DFT results

Al$_2$O$_3$/GaN(0001) interface, Ga atom (bonded to 1 H at 1.54 Å and 3 N at 1.96 to 1.97 Å; 0.9 Å into the GaN from the interface at the Ga face (0001) of GaN) in a stack | r2SCAN ΔSCF on HSE06 geometries (remark: atoms' shifts narrowly missed their lab check; one small model of the interface; the glass has partly ordered) | ΔBE(Ga 2p) vs. the GaN interior mean: -0.27 eV
zinc-blende InP (F$\bar{4}$3m, #216), Au substitutional on In, total magnetization (μB): 1 for q = -1, 0 for q = -2 | r2SCAN + one-dimensional multiphonon theory with HSE06 coupling (remark: from an extrapolated curve; other routes probably dominate; such values missed their lab check badly, and real capture can be far faster) | direct multiphonon-emission cross section for valence-band hole capture at 300 K, q = -2: 3.5e-21 cm²
the reaction SiHCl3* → SiCl3* + H* on Si-terminated PtSi(011) (axes b < a < c) | harmonic transition-state theory on RPBE//rev-vdW-DF2 | log10 k$_b$ (s⁻¹ per site, unit coverages) at 300 °C: -0.8 | log10 of the reactive sticking coefficient at 300 °C: -8.7
the reaction H2O* + Cl* → HCl* + OH* on Si-terminated IrSi(011) (axes b < a < c) | r2SCAN+rVV10//rev-vdW-DF2 (remark: not checked against measurements) | reaction energy with each species adsorbed separately: 0.63 eV
w-AlN, Ca substitutional on Al, [defect] = 1×10²⁰ cm⁻³, q = -1, ignoring scattering from mobile carriers | PBEsol (partly with r2SCAN force constants) + T-matrix and Boltzmann transport (remark: the same calculation in r2SCAN missed its lab check on dopants that give free carriers) | mean phonon-defect scattering rate at 2 THz (mass perturbation only): 0.033 ns⁻¹ | mean phonon-defect scattering rate at 3 THz (mass perturbation only): 0.19 ns⁻¹ | mean phonon-defect scattering rate at 4 THz (mass perturbation only): 0.72 ns⁻¹ | mean phonon-defect scattering rate at 6 THz (mass perturbation only): 8.3 ns⁻¹ | mean phonon-defect scattering rate at 8 THz (mass perturbation only): 19 ns⁻¹ | mean phonon-defect scattering rate at 12 THz (mass perturbation only): 17 ns⁻¹
the gas-phase dissociative ionization e⁻ + Mg(NEtMe)(OH) → Mg(OH)⁺ + NEtMe + 2 e⁻ | r2SCAN-D4//ωB97X-D3(BJ) (remark: not checked against measurements) | 0 K thermochemical limit for the reaction: 10.12 eV
amorphous Al2O3 with 7.2 OH per nm², N atom (in C8H25MoN4; bonded to H, 2 C and Mo; donating an H bond to O) of reacted Mo(NMe2)4 (turned into C8H25MoN4 (with H from the slab, on O)), coverage 0.90 per nm² | PBEsol ΔSCF on r2SCAN+rVV10 geometries (remark: not checked against measurements; one small patch, and a learned potential made the glass; the surface is metastable, as it has a lower form; other products may be lower) | core-level N 1s binding-energy shift (relative to N bonded to 2 C and Mo in gaseous Mo(NMe2)4): 1.67 eV
gas-phase ion-pair formation e⁻ + SiMe3(iPr) → SiMe3⁻ + iPr⁺ + e⁻ | ωB97M-V//ωB97X-D3(BJ) (remark: not checked against measurements) | 0 K thermochemical limit for the reaction: 10.00 eV
amorphous TiO$_2$ with 4.1 OH/nm², reaction O-H* + Ti(NMe2)4 → O-Ti(NMe2)3* + HNMe2 (Ti(NMe2)4 = tetrakis(dimethylamido)titanium) at a full inhibitor layer of aniline (bound by aniline + OH* → C6H6N* + H2O; 2.7 per nm²), cell footprint 1.46 nm² | HSE06-D3(BJ)//r2SCAN+rVV10 (remark: not checked against measurements; one patch of a glass that a learned potential made; the top may be a constrained point on the way into the layer) | saddle-point energy relative to the isolated reactants: -0.66 eV | activation energy E$_a$ referenced to the adsorbed state: 0.65 eV
P21/c ZrO$_2$ with 6.25% of the cations replaced by La, charge-balanced by O vacancies at 1.56% site concentration, in-plane cell vectors of the polar phase's (001) plane scaled by -1% biaxial strain, own orientation of lowest energy, one special quasi-random Zr$_{30}$La$_2$O$_{63}$ cell | r2SCAN+rVV10 | crystal density: 5.983 g/cc | effective frequency of the polar lattice vibrations: 344 cm^-1
surface-fluorinated β-Ga$_2$O$_3$(010), 11.6 F nm⁻², reaction Ga* + 3 F* + 2 Zn(C2H5)2(g) → Ga vacancy + GaF(C2H5)2(g) + 2 ZnF(C2H5)(g) at a top Ga atom (originally bonded to 3 F and 2 O), simulation cell with a 1.37 nm² cross-section parallel to the surface | r2SCAN+rVV10 (remark: this method missed its lab check on which materials etch; the surface is metastable, as it has a lower form) | overall reaction energy, normalised to the number of atoms removed: 4.09 eV
clean Ru(0001) surface, N atom (bonded to 3 C, and to Ru of the surface; one of 2 alike) of intact adsorbed 1,3-dimethylimidazol-2-ylidene, areal coverage of 0.99 per square nanometer | r2SCAN ΔSCF on r2SCAN+rVV10 geometries (remark: not checked against measurements) | core-level N 1s binding-energy shift (relative to N bonded to 3 C in gaseous IMe, after adding the adsorbate-free surface's work function): -0.57 eV | initial-state part of the N 1s shift (relative to N bonded to 3 C in gaseous IMe, after adding the adsorbate-free surface's work function): 2.39 eV | final-state (screening) part of the N 1s shift (relative to N bonded to 3 C in gaseous IMe, after adding the adsorbate-free surface's work function): -2.96 eV